Calculated properties

## hafnium zirconium niobium oxide (Hf₂ZrNbO₈) [Pmm2, orthorhombic], uniaxial strain ∥ [100]: -1%
DFT-PBEsol results
calculated band gap E_g: 0.00 eV

## Na2TaNbS6 [P4/m], at 6 GPa
DFT-PBE results
DOS within ~0.2 eV of E_F: 0.183 states/eV per atom

## strontium manganese osmium oxide (SrMnOsO₄) [I4mm, tetragonal]
DFT-PBE results
calculated band gap E_g: 0.00 eV

## BiN₂SbSr₆ [Fm3̄m, cubic]
DFT-r2SCAN results
Poisson's ratio from the Hill-averaged bulk and shear moduli: 0.174
isotropic aggregate V_P: 4.467 km s⁻¹
polycrystalline transverse sound velocity: 2.807 km s⁻¹
Debye temperature from elastic wave velocities: 301.8 K

## titanium vanadium oxide (TiV₃O₆) [R3, rhombohedral]
PET-OMat-S (machine-learned potential) results
softest optical mode frequency at q = 0 (negative if unstable): 205.3 cm-1

## epsilon-iron monosilicide, at 6 GPa
GW (G0W0 from PBE) results
remark: doubtful: the step to a band edge, which was taken from another method's bands, may not hold here
calculated band gap E_g: 0.18 eV
lab value: FeSi (B20 (ε), P213) at ambient pressure: band gap = 0.05 eV

## WCrO4 [P-421m], +3% biaxial strain in the (110) plane
DFT-PBEsol results
out-of-plane strain ε_⊥ for the (110) orientation: -1.022 %

## zinc scandium aluminum oxide (ZnScAlO₄) [Imma, orthorhombic]
DFT-r2SCAN results
formation energy from the elements: -2.99 eV per atom

## C₂CoNiO₆ [R3̄, rhombohedral], biaxially strained by +0.8% in the (101̄0) plane
DFT-PBE results
maximum site-projected spin moment: 2.572 μB
E_strained − E_unstrained: 0.594 meV atom⁻¹
mean in-plane normal stress in the tension-positive convention: 1.621 GPa

## TaMoCo₂ intermetallic [Cmmm, orthorhombic]
PET-OMat-S (machine-learned potential) results
bulk elastic modulus: 227 GPa

## titanium tantalum nitride (TiTaN) [Cmmm, orthorhombic]
DFT-PBE results
DOS within ~0.2 eV of E_F: 0.554 states/eV per atom

## ordered AlP₀.₅As₀.₂₅Sb₀.₂₅ [Pmm2, orthorhombic], uniaxial strain ∥ [100]: +0.5%
DFT-PBE results
longest Al–X distance (X = first-shell neighbor): 2.640 Å
mean strain normal to the load axis: -0.122 %

## CsCl-type lithium auride [Pm3̄m, cubic]
DFT-r2SCAN results
DOS within ~0.2 eV of E_F: 0.222 states/eV per atom
average v_F: 11.83 10⁵ m/s

## VRuSi [F-43m]
DFT (LDA) results
bulk elastic modulus: 200 GPa

## MgCo2O4 [Pmmn], -2.4% biaxial strain in the (100) plane
DFT-PBE results
calculated band gap E_g: 0.59 eV

## fluorite-type silicon(IV) oxide
HSE06@PBE results
calculated band gap E_g: 3.64 eV
lab value: SiO2 (phase not stated): band gap = 9.0 eV (300 K)

## F₂Ni₂O₅Sr₃ [I4/mmm, tetragonal]
DFT-r2SCAN results
maximum site-projected spin moment: 1.090 μB

## Rb5AgTe3 [P-62m], on the lattice of K5AgTe3
DFT-PBEsol results
remark: without LO-TO splitting
highest Γ-point phonon frequency: 151 cm-1

## ordered AlAs₀.₇₅Sb₀.₂₅ [Cm, monoclinic], biaxially strained by +1% in the (010) plane, cell otherwise fixed
SevenNet-l3i5+D3(BJ) (machine-learned potential) results
E_strained − E_unstrained: 2.301 meV atom⁻¹
mean in-plane normal stress in the tension-positive convention: 1.473 GPa

## ordered Ge₀.₅Sn₀.₂₅Si₀.₂₅O₂ [Pm, monoclinic], biaxially strained by +0.5% in the (001) plane
DFT-PBEsol results
effective mass of electrons: 0.25 m₀

## niobium tin oxide (Nb₂SnO₆) [P3̄m1, trigonal]
DFT-PBEsol results
remark: doubtful
effective mass of electrons: 1.58 m₀

## BiCuSeTe [Pmc2₁, orthorhombic], biaxially strained by +1% in the (100) plane
revPBE results
average volume per atom: 31.5 A^3/atom

## AlBN₂ [P6̄2m, hexagonal]
HSE06@PBE results
calculated band gap E_g: 3.81 eV

## Cu2InAlO4 [P2/m]
DFT-HSE06 results
calculated min. direct gap: 2.475 eV